DFT results

Calculations on the band of the rock of CH3 bonded to Si (mixed with the antisymmetric Si-C stretch of CH3 bonded to Si; the 2nd highest in wavenumber of 3 such; 2 modes per cell) at the reacting site before the step O-SiMe3* + BCl3 → O-BCl2* + SiMe3Cl (earlier: SiMe3(NMe2) binds at O-H and loses NMe2 as HNMe2) on hydroxylated α-cristobalite SiO2(101) (single silanols, 4.9 OH/nm²) (1.6 nm² cell) with GGA-PBEsol (remark: such values missed their lab check in r2SCAN+rVV10) yield a harmonic wavenumber (intensity-weighted mean) of 740 cm-1.